First-principles data

1. TaN (space group Fm$\bar{3}$m), suspended (111)-oriented film, 1.91 nm in thickness,, 15-layer slab, Ta-terminated on both sides: r²SCAN density of states at the Fermi level 0.400 states/(eV atom)
2. (0001) surface of LaF$_{3}$, reaction La* + PEt3(g) → La(PEt3)* at a top La atom (originally bonded to 9 F), 1.33 nm² supercell: HSE06-D3(BJ)//r2SCAN+rVV10 (remark: not checked against measurements) reaction energy of the ligand's uptake -1.27 eV
3. gas-phase reaction Ru(dmpd)2 + C6H5OH → Ru(OC6H5)(dmpd) + Hdmpd, second reactant: a molecular model of a phenolic hydroxyl; surface modeled: an oxidised carbon mask, or a resist; Hdmpd: 2,4-dimethyl-1,3-pentadiene, dmpd: 2,4-dimethylpentadienyl: ωB97M-V//ωB97X-D3(BJ) (remark: not checked against measurements; the saddle lies below the separated products; part of the path wasn't followed, so the barrier may be higher) activation enthalpy at 298 K (from separated reactants, singlet path) 60.1 kJ/mol
4. gas-phase abstraction reaction of Cl atoms with SiH(CH$_{3}$)$_{3}$ to give SiH(CH$_{2}$)(CH$_{3}$)$_{2}$ and HCl: ωB97M-V//ωB97X-D3(BJ) (remark: this method missed its lab check on activation energies; the saddle lies below the separated products) activation enthalpy at 298 K (from separated reactants, doublet path) -13.4 kJ/mol
5. the aqueous oxidation of the Si-H bond of Si(SiH3)F2-H (a cluster model of silicon) by H2O2 with F⁻, 3 further explicit waters, etchant at 1 mol/L, its parts already together, multistep oxidation: DLPNO-CCSD(T)/CBS//B3LYP-D4 plus ωB97M-V/SMD solvation (remark: this method missed its lab check) Gibbs energy barrier at 25 °C (largest rise from the reactants or any minimum reached first, even off the path) 70.8 kJ/mol, log10 of the Eyring rate per bond in s⁻¹ (25 °C, 1 mol/L of preassociated etchant) 0.4
6. wurtzite GaN (space group P63mc), B on Ga's site next to In on Ga's site, charge 0, atom: N with 1 B at 1.62 Å, 2 Ga at 1.98 to 1.99 Å and 1 In at 2.14 Å, 1.6 Å from the defect: r2SCAN ΔSCF (remark: such values missed their lab check) core-level N 1s binding-energy shift (relative to the perfect crystal) 0.05 eV, initial-state part of the N 1s shift (relative to the perfect crystal) 0.09 eV, final-state (screening) part of the N 1s shift (relative to the perfect crystal) -0.04 eV
7. V_O near the Al$_{2}$SiO$_{5}$/GaN(0001) interface, a-Al$_{2}$SiO$_{5}$/GaN(0001) Ga-face, interface 1, 0.8 Å into the a-Al$_{2}$SiO$_{5}$: r²SCAN (remark: one site in one model; shallow levels aren't counted; a lower structure may be missing) stable charge with the Fermi level at the VBM of GaN 2 e, stable charge with the Fermi level at the CBM of GaN 0.00 e
8. HfZrO$_{4}$ (space group Pc), C$_{O}$-N$_{O}$ complex, polar orthorhombic phase, Hf and Zr in alternate (001) planes, charge 0, spin 1/2, on the O site with 2 Hf and 2 Zr at a mean 2.19 Å and the O site with 2 Hf and 2 Zr at a mean 2.19 Å, about C1 symmetry, nucleus: C with 1 N at 1.43 Å, 2 Zr at 2.19 to 2.20 Å and 2 Hf at 2.38 to 2.60 Å, part of the defect and with the most spin: DD-PBE0 on HSE06 geometries isotropic ¹³C hyperfine coupling a 39.6 MHz, axial ¹³C hyperfine coupling b (A∥ = a + 2b) 49.3 MHz, net spin on the atom (in its Voronoi cell) 0.529 electrons